Formula & Space group & experiment & Method & Remark & Result \\
\hline
Cu2Mg7O9 & P-1 & - & HSE06 hybrid DFT & - & electronic part of the relative permittivity (ε_el) 3.49; refraction index 1.87; double refraction 0.119; normal-incidence reflectivity from ε_∞ 0.092; clamped-ion polarisability 18.3 Å³ per formula unit \\
LaInPO & R3̄m, No. 166 & - & r2SCAN meta-GGA & - & electronic part of the relative permittivity (ε_el) 8.24; phonon contribution to the static permittivity 10.4; refraction index 2.87; double refraction 0.028; normal-incidence reflectivity from ε_∞ 0.234; clamped-ion polarisability 14.9 Å³ per formula unit \\
CsAuS & Cmcm, No. 63 & - & HSE06 hybrid DFT & - & electronic part of the relative permittivity (ε_el) 4.11; refraction index 2.03; double refraction 0.413; normal-incidence reflectivity from ε_∞ 0.115; clamped-ion polarisability 11.7 Å³ per formula unit \\
EuBi2O4I & P4/mmm & - & HSE06 hybrid DFT & - & electronic part of the relative permittivity (ε_el) 5.77; refraction index 2.40; double refraction 0.185; normal-incidence reflectivity from ε_∞ 0.170; clamped-ion polarisability 22.1 Å³ per formula unit \\
CaTiF₆ & Fm3̄m, No. 225 & - & HSE06 hybrid DFT & - & electronic part of the relative permittivity (ε_el) 1.97; refraction index 1.40; double refraction 0.000; normal-incidence reflectivity from ε_∞ 0.028; clamped-ion polarisability 8.14 Å³ per formula unit \\
Ag₂Cu₂TiS₄ & I4̄2m, No. 121 & - & r2SCAN meta-GGA & - & electronic part of the relative permittivity (ε_el) 7.33; phonon contribution to the static permittivity 1.47; refraction index 2.71; double refraction 0.072; normal-incidence reflectivity from ε_∞ 0.212; clamped-ion polarisability 28.9 Å³ per formula unit \\
AgGeF5 & C2/c & - & r2SCAN meta-GGA & has imaginary modes & electronic part of the relative permittivity (ε_el) 2.32; refraction index 1.52; double refraction 0.017; normal-incidence reflectivity from ε_∞ 0.043; clamped-ion polarisability 7.21 Å³ per formula unit; highest LO frequency of the IR-active modes 726 cm⁻¹ \\
orthorhombic Y₂Mo₃O₁₂ & Pbcn, No. 60 & Y2Mo3O12 (phase not stated): refractive index = 2.031 (at 589 nm) & HSE06 hybrid DFT & - & electronic part of the relative permittivity (ε_el) 2.68; refraction index 1.64; double refraction 0.021; normal-incidence reflectivity from ε_∞ 0.058; clamped-ion polarisability 30.4 Å³ per formula unit \\
RhF3 & R-3c & - & r2SCAN meta-GGA & - & electronic part of the relative permittivity (ε_el) 5.42; phonon contribution to the static permittivity 1.28; refraction index 2.33; double refraction 0.122; normal-incidence reflectivity from ε_∞ 0.159; clamped-ion polarisability 6.66 Å³ per formula unit \\
SnBr₂ & Pnma, No. 62 & - & r2SCAN and r2SCAN+rVV10 & - & electronic part of the relative permittivity (ε_el) 5.42; phonon contribution to the static permittivity 26.0; refraction index 2.33; double refraction 0.219; normal-incidence reflectivity from ε_∞ 0.159; clamped-ion polarisability 13.3 Å³ per formula unit \\
LaBi₅O₉ & Cm, No. 8 & - & HSE06 hybrid DFT & - & electronic part of the relative permittivity (ε_el) 5.31; refraction index 2.30; double refraction 0.084; normal-incidence reflectivity from ε_∞ 0.156; clamped-ion polarisability 36.0 Å³ per formula unit \\
SrVOF₅ & Pbcm, No. 57 & - & r2SCAN meta-GGA & - & electronic part of the relative permittivity (ε_el) 2.56; refraction index 1.60; double refraction 0.010; normal-incidence reflectivity from ε_∞ 0.053; clamped-ion polarisability 8.78 Å³ per formula unit; highest LO frequency of the IR-active modes 1101 cm⁻¹ \\
CaCuScTe₂Se & Cmcm, No. 63 & - & r2SCAN meta-GGA & - & electronic part of the relative permittivity (ε_el) 10.2; phonon contribution to the static permittivity 12.4; refraction index 3.19; double refraction 0.212; normal-incidence reflectivity from ε_∞ 0.273; clamped-ion polarisability 26.6 Å³ per formula unit \\
pyrite-type ZnSe2 & Pa-3 & - & HSE06 hybrid DFT & - & electronic part of the relative permittivity (ε_el) 9.15; refraction index 3.02; double refraction 0.000; normal-incidence reflectivity from ε_∞ 0.253; clamped-ion polarisability 10.9 Å³ per formula unit \\
Y₂TiSnO₇ & Imma, No. 74 & - & r2SCAN meta-GGA & has imaginary modes & electronic part of the relative permittivity (ε_el) 4.60; refraction index 2.15; double refraction 0.051; normal-incidence reflectivity from ε_∞ 0.133; clamped-ion polarisability 17.5 Å³ per formula unit; highest LO frequency of the IR-active modes 722 cm⁻¹ \\
orthorhombic SrTcO₃ & - & - & HSE06 hybrid DFT & - & electronic part of the relative permittivity (ε_el) 6.10; refraction index 2.47; double refraction 0.009; normal-incidence reflectivity from ε_∞ 0.180; clamped-ion polarisability 9.30 Å³ per formula unit \\